HfZrO4 (space group Cmmm, #65), substitutional lanthanum on the hafnium site; DD-RSH-CAM; displacement of the La atom from the lattice site (charge +1): 0.40 Å